r²SCAN+rVV10 predicts that Li2ZnSnS4 (space group C2/m) has a density of 3.11 g/cm³ and a cohesive energy of 3.52 eV/atom. Measurements on Li2ZnSnS4 (phase not stated) find a density of 3.173 g/cm³ (calculated from X-ray cell). r²SCAN gives Au₂Rh₃Th (space group Cmmm, no. 65) a density of 14.83 g/cm³, a cohesive energy of 5.29 eV/atom and a states at Fermi level of 0.839 per eV per atom. r²SCAN predicts that Ge₂Hf₂NiPS (space group P4/nmm, no. 129) has a density of 9.30 g/cm³, an energy above competing phases of 47 meV/atom, a cohesive energy of 5.47 eV/atom and a states at Fermi level of 0.37 per eV per atom. r²SCAN predicts that BaCsIn₂Ru₈Sn₅Ta₃ (space group Pmm2, no. 25) has a density of 8.69 g/cm³, an energy above competing phases of 75 meV/atom, a cohesive energy of 5.23 eV/atom and a states at Fermi level of 0.22 per eV per atom. r²SCAN gives CNb₂ (space group Fd3̄m, no. 227) a density of 7.73 g/cm³, a cohesive energy of 7.29 eV/atom and a states at Fermi level of 0.968 per eV per atom. In experiments on CNb2 (hexagonal), the density is 7.8 g/cm³ (298 K). In experiments on CNb2 (hexagonal, P63/mmc), the cohesive energy is 8.1 eV per atom (atomization energy from thermochemical data at 298 K). r²SCAN gives Sc2SnO (space group Pnma) a density of 4.79 g/cm³, an energy above competing phases of 94 meV/atom, a cohesive energy of 5.48 eV/atom and a states at Fermi level of 0.30 per eV per atom. r²SCAN predicts that Cu₂Ho₃Si₄ (space group P6̄2m, no. 189) has a density of 7.38 g/cm³, an energy above competing phases of 9 meV/atom and a states at Fermi level of 0.41 per eV per atom. r²SCAN gives GaS (space group Pnnm, no. 58) a density of 3.70 g/cm³, an energy above competing phases of 66 meV/atom and a cohesive energy of 3.61 eV/atom. In experiments on GaS (hexagonal, P63/mmc), the density is 3.75 g/cm³. r²SCAN predicts that Hg₂O₄Si (space group Fddd, no. 70) has a density of 8.18 g/cm³, an energy above competing phases of 15 meV/atom and a cohesive energy of 3.91 eV/atom. r²SCAN gives Ir₈KO₄₈Sr₁₅Ta₈ (space group R3, no. 146) a density of 8.38 g/cm³, an energy above competing phases of 22 meV/atom and a cohesive energy of 6.19 eV/atom. r²SCAN predicts that Al₃CuP₂Se₂ (space group P4̄m2, no. 115) has a density of 3.60 g/cm³, an energy above competing phases of 6 meV/atom and a cohesive energy of 4.06 eV/atom. r²SCAN predicts that O₇Pt₂Sc₂ (space group Fd3̄m, no. 227) has a density of 8.20 g/cm³, an energy above competing phases of -57 meV/atom and a cohesive energy of 5.72 eV/atom.